Calculated properties

Task: estimate the r²SCAN with HSE06 band edges result for Pt on Ge's site in zinc-blende GeSi in F-43m.
Answer: number of unpaired electrons (q = +1) 1, number of unpaired electrons (q = 0) 0.00, number of unpaired electrons (q = -1) 1 and number of unpaired electrons (q = -2) 0.00

Q: What does r²SCAN with HSE06 band edges give for Mg on Cu's site in CuBO2 in I-42d?
A: The donor level (0/+) above Ev is 2.84 eV and the donor level (0/+) below Ec is 0.07 eV.

Task: estimate the r²SCAN+U result for the (101) facet of ZnVO₃ in Cmcm (ZnVO₃-terminated, with ZnVO₃ beneath).
Answer: sphere-integrated magnetisation of the outermost vanadium atoms 0.69 μB

Task: estimate the r²SCAN with HSE06 band edges result for the point defect Ga_Sr in Sr₂GaTaO₆ in I4/m (in the growth that favours it most).
Answer: defect formation energy with EF halfway between the VBM and CBM 2.41 eV

Q: What does DFT-r2SCAN give for the (11-2) surface of Dy2Al3Si2 in C2/m (ending in Si over Dy2Al3)?
A: The displacement of surface silicon atoms away from the middle of the slab is 0.06 angstrom.

Task: estimate the DFT-r2SCAN result for the (130) facet of ZnTi₆N₄ in Cmcm (terminated by half a plane of Zn, with 3 Ti beneath).
Answer: surface energy 1.75 J/m2

Q: What does DFT-r2SCAN give for the (101̄1) facet of PtCuSn₂ in P3̄m1 (terminated by half a plane of Pt, with Sn beneath)?
A: The displacement of surface platinum atoms away from the middle of the slab is -0.34 angstrom.

Q: What does DFT-HSE06 give for the point defect Mo_V in YVO₄ in Cmcm (remark: further charges may be stable)?
A: The donor level (0/+) above Ev is 4.27 eV and the donor level (0/+) below Ec is 0.61 eV.

Task: estimate the r²SCAN with HSE06 band edges result for the point defect F_O in CaGeSiO₅ in C2/c (site 4e at 0 0.07 0.25).
Answer: number of unpaired electrons (q = +1) 0.00, number of unpaired electrons (q = 0) 1 and number of unpaired electrons (q = -1) 0.00

Q: What does r²SCAN with HSE06 band edges give for the point defect Hᵢ in 1:2 ordered perovskite Ba₃MgTa₂O₉?
A: The transition level (−/+) above Ev is 4.18 eV and the transition level (−/+) below Ec is 0.67 eV.

Q: What does DFT-r2SCAN give for the point defect Va_Al⁰ in Fe₃Al in Fm3̄m (Al-rich)?
A: The energy of formation is 0.92 eV.

Q: What does r²SCAN with HSE06 band edges give for the point defect Oᵢ in SrY₂O₄ in Fd3̄m?
A: The zero-phonon line for electron capture in charge state -1 is 2.34 eV, the reorganisation energy λ for electron capture by a centre of charge -1 is 1.54 eV, the average phonon energy ⟨ħω⟩ for electron trapping at a defect of charge -1 is 56 meV, the S (Huang–Rhys, lower bound) for e⁻ capture at q = -1 is 27.7, the classical CC-diagram barrier to nonradiative electron trapping by a defect of charge -1 is 0.10 eV and the vertical emission energy for radiative electron capture by the -1 state is 0.79 eV.